Simulation summary

Task: estimate the DFT-r2SCAN result for an interstitial H atom (H$_{i}$) in indium aluminum oxide In$_{2}$Al$_{4}$O$_{9}$ (space group P-3c1, trigonal).
Answer: volume occupied by a single inserted H atom 8.2 Å3 and change in total cell magnetisation on addition of one hydrogen atom 0.00 μ_B

Q: What does DFT-r2SCAN give for an interstitial H atom (H$_{i}$) in magnesium heptaboride (MgB$_{7}$) (space group Imma, orthorhombic)?
A: The volume occupied by a single inserted H atom is 3.9 Å3 and the change in total cell magnetisation on addition of one hydrogen atom is 0.00 μ_B.